DFT results

crystal	space group	experiment	method	result
K3AuTe	Pnma	-	r²SCAN	ρ 3.47 g/cm³; formation energy with respect to competing phases 92 meV atom⁻¹; cohesion energy 2.43 eV/atom
MgSnP2	I-42d	-	r2SCAN+rVV10	ρ 3.44 g/cm³; formation energy with respect to competing phases -3 meV atom⁻¹; cohesion energy 3.50 eV/atom
Mn3Pt7	C2/m	-	r²SCAN	ρ 17.00 g/cm³; formation energy with respect to competing phases 21 meV atom⁻¹; cohesion energy 5.49 eV/atom; density of states at the Fermi level 0.66 per eV per atom
Cu2HgSnTe3Se	Cm	-	r²SCAN	ρ 6.54 g/cm³; formation energy with respect to competing phases 15 meV atom⁻¹; cohesion energy 2.82 eV/atom
Zr3GaC	Cmcm	-	r²SCAN	ρ 6.62 g/cm³; formation energy with respect to competing phases -27 meV atom⁻¹; cohesion energy 6.28 eV/atom; density of states at the Fermi level 0.63 per eV per atom
LiMn2Al8	P2_1/c	-	r²SCAN	ρ 3.20 g/cm³; formation energy with respect to competing phases 152 meV atom⁻¹; cohesion energy 3.39 eV/atom; density of states at the Fermi level 0.37 per eV per atom
Cs2VCl6	Fm-3m	-	r²SCAN	ρ 3.22 g/cm³; formation energy with respect to competing phases -61 meV atom⁻¹; cohesion energy 3.44 eV/atom
dolomite-type MgSn(BO3)2	-	-	r2SCAN+rVV10	ρ 4.56 g/cm³; formation energy with respect to competing phases -30 meV atom⁻¹; cohesion energy 6.07 eV/atom
Hf3AlC	Cmcm	-	r2SCAN+rVV10	ρ 11.12 g/cm³; formation energy with respect to competing phases -9 meV atom⁻¹; cohesion energy 7.03 eV/atom; density of states at the Fermi level 0.48 per eV per atom
Ba4P2O	Cmce	-	r²SCAN	ρ 4.66 g/cm³; formation energy with respect to competing phases -15 meV atom⁻¹; cohesion energy 4.23 eV/atom
MgRhBi	P4_2/mnm	-	r2SCAN+rVV10	ρ 8.98 g/cm³; formation energy with respect to competing phases 58 meV atom⁻¹; cohesion energy 3.71 eV/atom; density of states at the Fermi level 0.39 per eV per atom
Sc4Co7Ge6	Im-3m	-	r²SCAN	ρ 7.18 g/cm³; formation energy with respect to competing phases -27 meV atom⁻¹; cohesion energy 4.80 eV/atom; density of states at the Fermi level 0.30 per eV per atom
Hf5ZnSb3	P6_3/mcm	-	r2SCAN+rVV10	ρ 12.19 g/cm³; formation energy with respect to competing phases -32 meV atom⁻¹; cohesion energy 5.43 eV/atom; density of states at the Fermi level 0.40 per eV per atom
Y4AlSe3	Pm-3m	-	r²SCAN	ρ 5.18 g/cm³; formation energy with respect to competing phases 18 meV atom⁻¹; cohesion energy 5.10 eV/atom; density of states at the Fermi level 0.30 per eV per atom
γ-InSe	-	density = 5.59 g/cm³ (rhombohedral)	r2SCAN+rVV10	ρ 5.45 g/cm³; formation energy with respect to competing phases -42 meV atom⁻¹; cohesion energy 3.32 eV/atom
PbSnO4	P3121	-	r²SCAN	ρ 6.54 g/cm³; formation energy with respect to competing phases 378 meV atom⁻¹; cohesion energy 3.95 eV/atom
ScBC	P63/mmc	-	r²SCAN	ρ 4.20 g/cm³; formation energy with respect to competing phases 45 meV atom⁻¹; cohesion energy 6.60 eV/atom; density of states at the Fermi level 0.12 per eV per atom
Tl3TaSe4	I-43m	-	r2SCAN+rVV10	ρ 7.55 g/cm³; formation energy with respect to competing phases -40 meV atom⁻¹; cohesion energy 3.95 eV/atom
Tb2MgTiO6	P2_1/c	-	r2SCANh	ρ 7.17 g/cm³; formation energy with respect to competing phases -8 meV atom⁻¹
Nd3Cu4Sn4	Immm	-	r2SCAN+rVV10	ρ 8.14 g/cm³; formation energy with respect to competing phases -23 meV atom⁻¹; density of states at the Fermi level 0.20 per eV per atom
LaNiSi2	Cmcm	-	r²SCAN	ρ 5.84 g/cm³; formation energy with respect to competing phases -25 meV atom⁻¹; density of states at the Fermi level 0.41 per eV per atom
Sr2CuGeSi2	Fmmm	-	r²SCAN	ρ 4.42 g/cm³; formation energy with respect to competing phases 0 meV atom⁻¹; cohesion energy 4.02 eV/atom; density of states at the Fermi level 0.12 per eV per atom
NH4Cu(HSeO3)2Cl	P2_12_12_1	-	r2SCAN+U	ρ 3.13 g/cm³; formation energy with respect to competing phases 45 meV atom⁻¹
Ge2AsTe4	C2/m	-	r2SCAN+rVV10	ρ 6.19 g/cm³; formation energy with respect to competing phases 80 meV atom⁻¹; cohesion energy 2.97 eV/atom; density of states at the Fermi level 0.32 per eV per atom
Ag2CdGeO4	Pmn21	-	r²SCAN	ρ 6.50 g/cm³; formation energy with respect to competing phases 47 meV atom⁻¹; cohesion energy 3.80 eV/atom
YHf2N3	P-3m1	-	r²SCAN	ρ 10.87 g/cm³; formation energy with respect to competing phases 16 meV atom⁻¹; cohesion energy 7.14 eV/atom; density of states at the Fermi level 0.25 per eV per atom
Pr2Rh2Cu	C2/c	-	r²SCAN	ρ 8.75 g/cm³; formation energy with respect to competing phases 28 meV atom⁻¹; density of states at the Fermi level 0.50 per eV per atom
Ta2Ga3Al3	P-4m2	-	r²SCAN	ρ 8.69 g/cm³; formation energy with respect to competing phases -1 meV atom⁻¹; cohesion energy 4.72 eV/atom; density of states at the Fermi level 0.13 per eV per atom
La2InTe	Cmcm	-	r2SCAN+rVV10	ρ 6.48 g/cm³; formation energy with respect to competing phases 9 meV atom⁻¹; cohesion energy 4.65 eV/atom; density of states at the Fermi level 0.60 per eV per atom
Mg5Zn6	Cmmm	-	r²SCAN	ρ 4.45 g/cm³; formation energy with respect to competing phases 39 meV atom⁻¹; cohesion energy 1.68 eV/atom; density of states at the Fermi level 0.25 per eV per atom
Hf3BN2	Cmcm	-	r²SCAN	ρ 13.24 g/cm³; formation energy with respect to competing phases 46 meV atom⁻¹; cohesion energy 7.39 eV/atom; density of states at the Fermi level 0.29 per eV per atom
Fe5Ir3	Cmmm	-	r²SCAN	ρ 13.47 g/cm³; formation energy with respect to competing phases 10 meV atom⁻¹; cohesion energy 5.75 eV/atom; density of states at the Fermi level 0.30 per eV per atom